crystal, space group, method, remark, bulk modulus K [GPa]
TiRhCu, C2/c, PBEsol, -, 194
Sr4SbAs, P4/mmm, HSE12, -, 32
MgZn5O6, P-3m1, rigid-ion Morse (force field), -, 187
Mg2Cd2HgSe5, Imm2, MACE-MPA-0 (machine-learned potential), -, 40
Cs2Ge2O3, R-3m, LDA, -, 34
TaAlB4, P6/mmm, HSE12s, -, 245
K3LuBrCl5, P1, PET-MAD-S 1.6 (machine-learned potential), -, 15
CdSbO2I, P21/m, r²SCAN, -, 55
NaAsS2, R-3m, PET-OMat-S (machine-learned potential), -, 50
BeCuAlSe3, Cm, PBEsol, -, 74
NbNi4Ga, C2/m, SevenNet-0 (machine-learned potential), -, 181
YTl2BiSe3S, Pm, SevenNet-0 (machine-learned potential), -, 35
Ta2GeSi3, P4mm, PBEsol, -, 185
VGa3, I4/mmm, HSE06, -, 132
Zn6SeSTe4, I222, PBEsol, -, 62
TaSc2Ru3, P4/mmm, HSE06, -, 192
Cs2SrPbBi2, P-4m2, HSE12, -, 15
Zr2AlSi2, C2/c, PET-OMat-S (machine-learned potential), -, 126
SrLa2Hg3, P4/mmm, HSE06, -, 43
MgGeN2, R-3m, PET-OMAD-S (machine-learned potential), -, 193
Al2ZrO5, Cmcm, PBEsol, -, 168
HgZnSeTe, Cc, Stillinger-Weber (force field), -, 56
K2TlAsBr6, R3, SevenNet-l3i5 (machine-learned potential), -, 10
Au2AgGa2, P-3m1, AM05, -, 101
BaAuSn2Ge, I4mm, SevenNet-l3i5 (machine-learned potential), -, 50
Ca4SnAs, P4/mmm, PET-OMat-S (machine-learned potential), -, 33
ZrTaAlC, P63mc, PBEsol, -, 168
NaAlP2Se3S3, P1, rVV10, -, 28
VZnBr4, C2/m, rVV10, not the ground state, 26
La2WN4, Fddd, PET-MAD-S 1.6+D3(BJ) (machine-learned potential), -, 126
YFe2Ga2C, P4/mmm, PBEsol, -, 170
ScPtNiCu, Pmmm, PBEsol, -, 174